Simulation summary

When the reaction Ru(C2H5)Cp(CO)* → Ru(C2H5)(CO)* + (Cp)* on Ru(0001) is calculated with rev-vdW-DF2 (remark: DFT didn't follow the whole path), the Ru–C distance in the transition state, breaking bond is 2.18 Å, the rigid-slab imaginary frequency at the first-order saddle point, given as a positive number is 68 1/cm, the q_ads(TS), net Bader charge is -0.48 e and the ZPE correction to the forward barrier is -0.08 eV.